Simulation summary

formula & space group & case & functional & remark & result \\
\hline
wurtzite ZnO with Na replacing Zn at the 180° domain wall on (21-30) & - & IDB*, kink density 1 per 2.5 cells, wall displacement via kink migration, charge -1, wall coverage one defect per 89 Å² & LDA on r2SCAN+rVV10 geometries & not checked against measurements & barrier for the same area of wall without the defect 0.524 eV \\
the reaction WBr5* + H* → WBr4* + HBr* on Si-terminated tetragonal WSi2(112) precovered with 7.2 H per nm² & - & 1.24 nm² cell & optB88-vdW//rev-vdW-DF2 & the same calculation in rev-vdW-DF2 missed its lab check on clean surfaces' barriers; the layer rearranges into a higher form than its reference, and a lower one may exist; the barrier may be too high, as the path starts above the reactants' lowest state & activation barrier from the separately adsorbed reactants 2.09 eV \\
intermediate for Ge-O bond breaking in aqueous HF etching of SiGe (cluster model GeH(SiH$_{3}$)$_{2}$-OH) & - & 3 further explicit waters, etchant at 1 mol/L, associative path; at this point: adduct & B3LYP-D4/C-PCM & - & Ge-O distance (bond to the leaving group) 2.507 Å; Ge-F distance (new bond) 1.899 Å; angle between the new bond and the bond to the leaving group 173 degrees \\
amorphous Y2Si2O7 & - & reaction Si-O + NH3 → Si-NH2 + H-O of one molecule with one Si-O bond, at one 1.64 Å bond picked as typical, with the attacked Si bonded to 4 O, and the leaving O to 2 Si and 1 Y at angles of 101° and 121° to the bond & r2SCAN+rVV10 & this method missed its lab check on reaction energies; a learned potential made the glass; other bonds change too; the search is unsure in glasses with a metal; includes a lasting rearrangement of the glass & reaction energy (from the free gas and the empty glass, negative if favourable) 1.48 eV \\
a free-standing (110) film of 6 cation layers cut from tetragonal (P42/nmc) Hf0.5Zr0.5O2 & - & indexed on a 3.6 × 3.6 × 5.2 Å cell, Hf and Zr in alternate planes, with 2 H2O taken up on each face per 26 Å² cell & LDA on r2SCAN+rVV10 geometries & the same calculation in r2SCAN+rVV10 missed its lab check; the bare film is only metastable; it may have no barrier to the lower form; only metastable & energy change from the bare film (per H2O taken up, negative if favorable) -2.327 eV \\
[Mo(C$_{5}$H$_{7}$O$_{2}$)(H$_{2}$O)$_{4}$]2+ in water & - & octahedral, quartet, ligand bound by 2 carbonyl O; ligand, in any protonation state: acetylacetonate & B3LYP-D4/C-PCM with no outer waters & - & O-H bond length of the most positive H 0.974 Å; zero-point energy 555.2 kJ/mol; coordination number of Mo 6 \\
aqueous H$_{3}$PO$_{4}$ etching of the Hf–O bond of Hf(OH)$_{3}$-OZr(OH)$_{3}$ (cluster model of doped/mixed HfO$_{2}$) & - & 3 extra explicit H2O, [etchant] = 1 M, incoming ligand coordinates to the metal first & r2SCAN-D4/SMD//B3LYP-D4 & this method missed its lab check; in ωB97M-V/SMD it lies below a neighboring minimum, so is no barrier from that side; a structure keeps a stray imaginary mode; includes the metal's uptake of water; the metal may hold too few waters; forms with a further bridge, which can be much lower, were left out & Gibbs energy of the second transition state relative to the separated reactants (H transfer, 25 °C) -115.1 kJ/mol \\
hydroxyl-covered monoclinic HfO$_{2}$(-111) with OH densities of 2.3 nm⁻² (terminal) and 2.3 nm⁻² (bridging) & - & surface O atom (bonded to 3 Hf, and to Ge of the adsorbate; 1.4 Å below the adsorbate-free surface's top heavy atom) beside reacted GeCl4 (split into Cl3Ge (on Hf and O) and Cl (on Hf)), 0.76 nm⁻² coverage & r2SCAN on r2SCAN+rVV10 geometries & other products may be lower & Bader charge of O (ground state) -1.35 e; Bader charge of O (with the core hole, counting its charge) -0.83 e \\
Ni2Si & Pnma & free-standing 1.23 nm thick (100) film, 30 atomic layers, both faces Ni-terminated and cut 0.63 Å above the next Ni layer & r²SCAN & - & relaxed interlayer spacing (layers 1 and 2 from the top) 0.656 Å; relaxed interlayer spacing (layers 2 and 3 from the top, negative as they have swapped) -0.008 Å; relaxed interlayer spacing (layers 3 and 4 from the top, negative as they have swapped) -0.056 Å \\
F in place of one Al atom 2.9 Å below the Al-terminated NiAl(100) surface & - & F relaxes off the site & r2SCAN+rVV10 on rescaled rev-vdW-DF2 geometries & the same calculation in rev-vdW-DF2 missed its lab check on pure metals & segregation energy (from the like site 5.7 Å deep, negative if this site is favored) -0.96 eV \\
Si-substituted AlSb (F-43m, 3.12% Si occupancy on the Al site, 5.4×10²⁰ cm⁻³) & - & without spin-orbit coupling, r2SCAN+rVV10 cell size and shape kept as before doping, periodically spaced neutral dopants & TASK on r2SCAN geometries & not checked against measurements & energy of the conduction valley at L relative to the band edge (undoped host) 0.373 eV; energy of the conduction valley at Γ relative to the band edge (undoped host) 0.956 eV \\
BN & F-43m & Cu on B's site, charge -1, 1 unpaired electron, no free-carrier scattering & HSE06 (partly with r2SCAN force constants) + T-matrix and Boltzmann transport & the same calculation in r2SCAN missed its lab check on dopants that give free carriers; the defect's scattering is probably a little low; leaves out scattering by the defect's spin or reorientation; rough, as its electronic state depends on the k-points; the force constants are rough & lattice thermal conductivity at 300 K (1e17 defects/cm³) 898 W/(m K); lattice thermal conductivity at 300 K (1e18 defects/cm³) 848 W/(m K); lattice thermal conductivity at 300 K (1e19 defects/cm³) 624 W/(m K); lattice thermal conductivity at 300 K (1e20 defects/cm³) 265 W/(m K) \\
•Si≡(Ge,O,Si) dangling bond near the interface of the HfO$_{2}$/SiO$_{2}$/Si$_{0.5}$Ge$_{0.5}$(001) stack with the Si$_{0.5}$Ge$_{0.5}$ strained to Si & - & 0.4 Å into the Si0.5Ge0.5 from interface 4, the lower (001) face of Si0.5Ge0.5 against SiO2, total charge 0, reaction: Si• + HF → Si-F + H & HSE & one path at one site in one model; not checked against measurements & reaction energy from separated reactants to separated products -0.28 eV \\
cubic indium oxide & - & Ru-on-In substitution, charge +1, spin 1, on the In site with 6 O at a mean 2.18 Å, about Ci symmetry, nucleus: O with 1 Ru at 2.05 Å and 3 In at 2.19 to 2.25 Å, 2.05 Å from the atom with the most spin, mean of 2 alike & DD-PBE0 on HSE06 geometries & - & isotropic ¹⁷O hyperfine coupling a -0.13 MHz; axial ¹⁷O hyperfine coupling b (A∥ = a + 2b) -2.72 MHz; quadrupole coupling eQVzz/h of ¹⁷O -3.35 MHz; net spin on the atom (in its Voronoi cell) 0.020 electrons \\
O vacancy near the interface of SiO$_{2}$ on Si$_{0.25}$Ge$_{0.75}$(001) at its own lattice constant & - & site in the amorphous SiO$_{2}$ film, 3.1 Å off interface 1, CN = 2 (Si) & HSE & one site in one model; this method missed its lab check & isotropic Si-29 hyperfine coupling of the atom with the most spin (charge state +1) -1226.8 MHz \\
indium phosphide & F-43m & Si on P's site at the In core of the 30° Shockley partial, Burgers vector 1/6⟨112⟩, line along ⟨110⟩, glide plane (111), core structure: glide set, with its core atoms paired along the line, one defect per 16.7 Å of line & HSE06 on r2SCAN geometries & not checked against measurements & most stable charge state (at the core, Fermi level 65% of the way up the gap) 1 e; most stable charge state (in the bulk, Fermi level 65% of the way up the gap) -1 e; transition level above the bulk valence band (0/-1, in the bulk) 0.14 eV \\
gaseous Hf(CH2SiH2CH2SiH2(cyclo[CHCHCHCHC(CH3)]))(MeCp)(CH3)2 & - & - & ωB97X-D3(BJ) & - & dipole moment 1.62 D \\
(101)-oriented alpha-cristobalite SiO$_{2}$ with 4.9 Q3 Si-OH surface sites per nm² & - & band of the O-H stretch of OH bonded to Hf (the higher in wavenumber of 2 such; one mode per cell) at the reacting site after the step Hf-O-H* + SiMe3(NMe2) → Hf-O-SiMe3* + HNMe2 (earlier: HfCl4 binds at O-H and loses Cl as HCl, then H2O replaces the grafted group's Cl with OH, releasing HCl (three times)), computational cell 1.6 nm² in area & r2SCAN+rVV10 & the product may have lower forms & mean length of the stretching bonds 0.959 Å; Cartesian force constant between the bond's two atoms (along the bond) 51.3 eV/Å² \\
molybdenum disilicide & I4/mmm & cleavage through a sheet of B on Si sites in the (001) plane, C11b structure, 2.44 B per nm² or 1 per 4 primitive cells of the plane, neutral cell, cut between atomic planes 1.33 Å apart, with Si outermost on both sides, with B in the crystal before cleaving & r²SCAN & - & Bader charge of B -0.54 e; shortest B-Si distance 2.394 Å; expansion normal to the sheet -0.03 Å \\
IGZO & P2/m & vanadium-on-Ga substitution, Ga and Zn ordered in rows, charge 0, spin 1, about Cs symmetry, nucleus: O with 1 Ga at 1.88 Å, 1 V at 1.93 Å and 1 Zn at 2.00 Å, 1.93 Å from the atom with the most spin, mean of 2 alike & r2SCAN on HSE06 geometries & - & quadrupole coupling eQVzz/h of ¹⁷O 4.57 MHz; net spin on the atom (in its Voronoi cell) 0.025 electrons \\
rutile tin dioxide & P4$_{2}$/mnm & Sb-on-Sn substitution paired with a Zn-on-Sn substitution, charge 0, spin 1/2, about Cs symmetry, nucleus: Sn with 6 O at 2.01 to 2.08 Å, 4.69 Å from the atom with the most spin & HSE & the isotropic part lacks core polarization & principal ¹¹⁹Sn hyperfine value (smallest in size) 15.3 MHz; principal ¹¹⁹Sn hyperfine value (middle in size) 15.4 MHz; principal ¹¹⁹Sn hyperfine value (largest in size) 16.4 MHz \\
boron arsenide & F-43m & relaxed [100] tensile loading at a fixed hydrostatic pressure of 8 GPa, with the pressurized crystal as the stress and strain reference & GGA-PBEsol & not checked against measurements & ideal tensile strength (first peak of the true stress) 59.7 GPa; engineering tensile strain at the peak stress 30 % \\
non-crystalline HfSiO$_{4}$ & - & reaction Si-O + CH3OH → Si-OCH3 + H-O of one molecule with one Si-O bond, at one 1.59 Å bond selected for low product energy, attacked Si coordinated by 4 O, leaving O by 1 Si and 1 Hf, Si–O–Hf angle 103° & rev-vdW-DF2 on r2SCAN+rVV10 geometries & barely checked against measurements; a learned potential made the glass; other bonds change too; probably about 0.2 eV too low, to judge by coupled cluster on molecules; the search is unsure in glasses with a metal; includes the molecule's move from another atom, where it may react more easily; leaves out any barrier to the bond's final parting & activation barrier (from the molecule's lowest state beside the bond) 0.46 eV \\
surface step TaBr_ads → Ta_ads + Br_ads on TaSi$_{2}$(10-12) (Si-terminated) with 3.9 Cl per nm² preadsorbed & - & slab area 1.53 × 10⁻¹⁴ cm² per cell & rev-vdW-DF2 & this method missed its lab check on clean surfaces' barriers; the layer rearranges into a higher form than its reference, and a lower one may exist; only an estimate, as no saddle converged & activation barrier from the adsorbed reactant 1.86 eV \\